## lutetium scandium iridium oxide LuSc$_5$IrO$_{12}$ (P1)
mBEEF results
remark: doubtful: it includes the strain energy of another functional's geometry
ΔE$_{mix}$ vs. R-3 Sc$_6$IrO$_{12}$ and R-3 Lu$_6$IrO$_{12}$: 2.394 meV/atom